First-principles data

At the ωB97M-V//ωB97X-D3(BJ) level, the Mo(CO)2⁻ + NH3 channel of dissociative attachment to Mo(CO)2(NH3) in the gas phase (remark: not checked against measurements; a ground state's spin is unsure) shows a thermochemical threshold E_th(0 K) of 0.13 eV.

According to r2SCAN, interstitial H in amorphous In-Ga-Zn-O with an In:Ga:Zn atomic ratio of 1:1:2 (one H–Ga bond (1.56 Å) and one H–In bond (2.42 Å), first O neighbour of H at 2.43 Å, defect in the -1 charge state) (remark: a learned potential made the glass; this method's wavenumbers just missed their lab check) has a frequency of the highest harmonic H mode of 1852 cm-1 and a Bader charge on H of -0.43 e.

According to r2SCAN+rVV10, the etch step (*O)2SiCl2 + HF(g) → (*O)SiCl2F + *OH (HF breaking the Si-O back bond; once the site has reacted with 1 HCl) on amorphous SiO2 with 4.1 OH per nm² (at the Si that starts bonded to O at 1.60, O at 1.61, Cl at 2.02 and Cl at 2.04 Å, whose 1.61 Å bond breaks, 1.45 nm² cell) (remark: one patch of a glass that a learned potential made; one site of one small amorphous model; the surface is metastable, as it has a lower form) has a d(Si–F) of the new bond in the product of 1.58 Å and a d(O–H) of the new bond in the product of 0.97 Å.

According to RPBE//rev-vdW-DF2, the reaction Ti(N(CH3)2)2Cl2* → Ti(N(CH3)2)Cl2* + N(CH3)2* on Si-terminated C54-TiSi2(111) precovered with 17.6 Si per nm² (supercell area of 1.36 nm²) (remark: this method puts whole depositions too far uphill; the surface itself rearranges; the layer rearranges into a lower form than its reference; the layer has a lower arrangement that the search missed; the search may have missed a lower arrangement of the layer) has a ΔE of reaction with adsorbates at infinite separation of -0.82 eV.

At the r2SCAN with semicore states level, a Ga atom (bonded to 4 O at 1.80 to 1.91 Å) in amorphous oxide with a metal composition of In:Ga:Zn = 4:1:1 (defect-free, melt-quenched sample 1) (remark: such values missed their lab check; a learned potential made the glass) shows a ⁷¹Ga quadrupolar coupling constant C_Q of 26.1 MHz.

According to B2GP-PLYP-D3(BJ)//ωB97X-D3(BJ), the gas-phase dissociative electron attachment e⁻ + SiMeI3 → SiI3⁻ + CH3 (remark: not checked against measurements) has a thermochemical threshold E_th(0 K) of 0.37 eV.

According to LAK on r2SCAN geometries, an O atom (neighbours Ga at 1.87 Å (which has 4 O), Ga at 1.87 Å (4 O), Ga at 1.88 Å (3 O); 2.98 Å from the defect) at an O vacancy (charge +1; the missing O was bonded to 3 Ga; nearest metals Ga at 1.9 Å, Ga at 2.2 Å, Ga at 2.3 Å, Ga at 3.3 Å and Ga at 3.4 Å) in amorphous Ga2O3 (remark: a learned potential made the glass; this form is never the stable one in HSE06) has a s-orbital spin population in the atom's PAW sphere of 0.008 electrons and a p-projected spin density integrated over the atomic PAW sphere of 0.059 electrons.

According to ωB97M-V//ωB97X-D3(BJ), the gas-phase dissociation Nb(NtBu)(OH)2⁻ → Nb(NtBu)(OH)⁻ + OH (remark: not checked against measurements; a ground state's spin is unsure) has a ΔE of dissociation at 0 K of 5.28 eV.

According to r2SCAN+rVV10, the ligand transfer F* + SiCl4 → Cl* + SiFCl3, which hands Cl to a top Hf atom (originally bonded to 5 F and 3 O; already with 1 Cl in place of as many F) on fluorinated monoclinic HfO2(-111), with 18.3 F per nm² (1.31 nm² cell) (remark: not checked against measurements; the starting surface has a lower form; the surface is metastable, as it has a lower form) has an adsorption energy of the reactant in the initial state, negative when bound of -0.46 eV, an energy change of reaction, separated reactants to products after desorption of 1.25 eV, a reaction energy with products still adsorbed, relative to the separated reactants of 0.29 eV and an energy to desorb the gaseous product of 0.96 eV.

According to LDA on r2SCAN+rVV10 geometries, a 180° domain wall on the (010) plane of Pca2_1 ZrO2 (with the tetragonal pattern reversed and the polar layers shifted by half a cell, strained across the polar axis by 0% along a and -3% along b) (remark: not checked against measurements) has a domain wall energy of 189.8 mJ/m² and an areal energy barrier for the whole domain wall to move by one step, oxygen not leaving its cation tetrahedron of 472.4 mJ/m².

At the rev-vdW-DF2 level, Ir(211) with adsorbed CH4 shows a ZPE change on adsorption of 0.01 eV, a net Bader charge of the adsorbate of 0.07 e, an adsorption-induced work function shift Δφ for a surface area of 1.09 nm² per adsorbate of -0.51 eV and a highest harmonic wavenumber of the adsorbate of 3076 cm-1.

At the HISS level, a C dangling bond (backed by three Si, a C adatom over a second-layer C) near the interface of nitrided SiO2 on the polar faces of 4H-SiC (0.4 Å into the amorphous SiO2 from interface 1, the Si face, (0001), of 4H-SiC against nitrided SiO2, Fermi level at the VBM of 4H-SiC, against H2 molecules) (remark: one site in one model; not checked against measurements) shows an E_f from the H-passivated site, q = +1 of -0.50 eV, an E_f from the H-passivated site, q = 0 of 2.40 eV and an E_f from the H-passivated site, q = -1 of 6.14 eV.

At the r2SCAN ΔSCF level, the B_Ge-P_Ge associate in zinc-blende Si0.5Ge0.5 (an ordered alloy, charge 0, atom: B with 4 Si at 2.08 to 2.11 Å, part of the defect) (remark: such values missed their lab check, which had only other elements; one k-point can split like atoms by about 0.3 eV) shows a ΔE_B(B 1s) relative to B_Ge (q = -1) of 0.34 eV, an initial-state component of the B 1s XPS chemical shift, referenced to boron substituting for germanium in the -1 charge state of 0.35 eV and a final-state screening term in ΔE_B(B 1s) relative to B_Ge(q = -1) of -0.01 eV.

At the ωB97M-V//ωB97X-D3(BJ) level, the gas-phase ion-pair formation e⁻ + Zr(CF3)(OMe)3 → Zr(CF3)(OMe)2⁺ (rearranged) + OCH3⁻ + e⁻ (remark: not checked against measurements) shows a thermochemical threshold E_th(0 K) of 8.53 eV.

According to r2SCAN+rVV10, wurtzite AlN with Ca on 16.7% of the cation sites and Zr on 16.7% of the cation sites ((0001) film at -1% biaxial strain, one quasi-random Al32Ca8Zr8N48 cell, single domain) (remark: not checked against measurements) has a C11 of 273 GPa, a C12 of 136 GPa, a C13 of 120 GPa, a C33 of 239 GPa and a C44 of 73 GPa.

At the DD-r2SCAN level, the Cu_Zn-Li_Zn associate in zinc(II) oxide (ZnO) (ground-state configuration in each charge state) (remark: not checked against measurements) shows a lowest principal value of the elastic dipole tensor for q = -1, E_F = E_VBM (positive = expansive) of -4.0 eV, a median eigenvalue of P_ij for q = -1 and E_F = E_v (positive = lattice expansion) of -3.2 eV and a maximum eigenvalue of the elastic dipole tensor P_ij for q = -1 and E_F = E_VBM (positive = expansive) of -3.2 eV.